Simulation summary

## trigonal RaPbTeO6 (P312)
PET-MAD-S 1.6 (machine-learned potential) results
softest optical mode frequency at q = 0 (negative if unstable): 77.98 cm-1

## tetragonal BeZnSnSiAs4 (I-4)
r²SCAN results
m_e*: 0.29 m_0